Simulation summary

MgGeN$_2$ (space group R$\bar{3}$m)
functional: PET-MAD-S 1.6 (machine-learned potential)
remark: without LO-TO splitting
top zone-centre optical mode: 734 cm⁻¹

TiSiC2 (space group P-4m2)
functional: SCAN
remark: doubtful: it includes the strain energy of another functional's geometry
E$_f$: -0.15 eV atom⁻¹

AgTiS$_2$ (space group P$\bar{3}$m1)
functional: RPBE
V/N: 18.4 Å³ per atom

L12 ScAl3 (space group Pm-3m), -1.5% biaxial strain in the (110) plane
functional: LDA
V/N: 16.1 Å³ per atom